r²SCAN gives SrPbBr<sub>2</sub>Cl<sub>2</sub> (space group P-4m2, No. 115) (remark: doubtful: the cell and its end members may not have kept one structure) an energy relative to the composition-weighted average of SrPbCl<sub>4</sub> and SrPbBr<sub>4</sub> in their P4/mmm forms of 9.214 meV atom⁻¹.